At the rev-vdW-DF2 level, CoH(PF<sub>3</sub>) adsorbed on CoSi(100) exposing both Co and Si atoms shows a shortest bond from adsorbate Co to surface Si of 2.20 Å, a shortest bond from adsorbate Co to surface Co of 2.51 Å, a shortest bond from adsorbate H to surface Co of 1.65 Å, a Co-P bond length within the adsorbate of 2.05 Å, a longest F-P bond length within the adsorbate of 1.60 Å and a Co-H bond length within the adsorbate of 1.67 Å.